DFT results

With transition-state theory on rev-vdW-DF2//r²SCAN+rVV10, we obtain for the reaction O-H* + Mo(cht)(CO)3 → O-Mo(CO)3(cht·H)* (Mo(cht)(CO)3 = tricarbonyl(cycloheptatriene)molybdenum) at a full inhibitor layer of bis(dimethylamino)dimethylsilane (bound by SiMe2(NMe2)2 + H* → SiC4H12N* + C2H7N; 2.1 per nm²) on amorphous SiO2 with 4.1 OH per nm² (1.45 nm² cell, gas at 10 Pa) (remark: not checked against measurements; one patch of a glass that a learned potential made; the slab has a lower form; with estimated vibrations) a log10 of the rate constant from the adsorbed state in s⁻¹ at 250 °C of -4.4.